Calculated properties

compound, system, method, remark, energy relative to 0.875 rutile TiO2 + 0.063 corundum Al2O3 [meV per formula unit]
rutile TiO2 with 2 Al for Ti and 1 O vacancy in 16 formula units, "one quasi-random cell, stress-free", r2SCAN+rVV10, not checked against measurements, 109.5